{"formula": "MnBi2P2I2", "sg": "R-3m", "case": "-0.5% biaxial strain in the (0001) plane", "xc": "rev-vdW-DF2", "out-of-plane strain ε⊥ for the (0001) orientation [%]": 0.296}
{"formula": "Pb2Cd2SnTe5", "sg": "R3m", "xc": "DFT (PBEsol)", "E_f [eV atom⁻¹]": -0.31}
{"formula": "AlBiSe3", "sg": "R3c, no. 161", "xc": "DFT (PBEsol)", "harmonic mean of the directional hole effective masses [m_e]": 0.455}
{"formula": "Pb3Hf2SnO9", "sg": "Cm", "xc": "revPBE", "remark": "doubtful: it includes the strain energy of another functional's geometry", "E_f [eV atom⁻¹]": -1.97}
{"formula": "Ge3N8Si2Sn", "sg": "Pm, no. 6", "case": "+1% (001) biaxial strain", "xc": "PBE+D3(BJ)", "mean atomic volume [A^3/atom]": 12.5}
{"formula": "GaS", "case": "sheet, uniaxially strained in-plane by +0.8%, normal to a shortest lattice vector", "xc": "PET-OMat-S (machine-learned potential)", "remark": "without LO-TO splitting", "top zone-centre optical mode [cm⁻¹]": 344}
{"formula": "ordered Si0.5Ge0.5", "sg": "C2/m, no. 12", "case": "+0.75% (100) biaxial strain", "xc": "GLLB-SC", "CBM effective mass [m_e]": 0.30}
{"formula": "BiInGa2O6", "sg": "P-3m1", "xc": "SevenNet-l3i5 (machine-learned potential)", "arithmetic mean of the Voigt and Reuss shear moduli [GPa]": 56.01, "E_Hill [GPa]": 150.1, "C11 [GPa]": 207.4, "C12 [GPa]": 120.4, "C13 [GPa]": 130.5, "C33 [GPa]": 228.2}
{"formula": "NbO6Pb2Ti", "sg": "P4/mmm, no. 123", "xc": "r2SCAN meta-GGA", "electronic density of states near the Fermi level (within about 0.2 eV) [states/eV per atom]": 0.239}
{"formula": "SiSn", "sg": "R3m", "case": "-1% biaxial strain in the (0001) plane", "xc": "DFT (PBEsol)", "mean atomic volume [A^3/atom]": 26.4}
{"formula": "Nb2P3Ta", "sg": "Fdd2, no. 43", "case": "+3% [010]/[001] shear strain", "xc": "DFT (PBE)", "remark": "doubtful", "computed band gap Eg [eV]": 0.00}
{"formula": "Ca2Cu", "sg": "Pnma, no. 62", "case": "+3.6% strain along the [100] axis, no transverse cell relaxation", "xc": "DFT (PBEsol)", "remark": "doubtful", "σ (uniaxial, tension positive) [GPa]": 1.268}
{"formula": "AuBr4In", "sg": "C2/m, no. 12", "xc": "PET-OMat-S+D3(BJ) (machine-learned potential)", "E_f [eV atom⁻¹]": -0.71}
{"formula": "Mn2ReSi", "sg": "Fm-3m, no. 225", "xc": "DFT-LDA", "remark": "without LO-TO splitting", "top zone-centre optical mode [cm⁻¹]": 336}
{"formula": "AsIn2N", "sg": "P-4m2, no. 115", "xc": "PET-OMAD-S (machine-learned potential)", "bulk elastic modulus [GPa]": 82}
{"formula": "HfO8SiTiZr", "sg": "I-4m2, no. 119", "xc": "r2SCAN meta-GGA", "computed smallest direct gap [eV]": 4.154}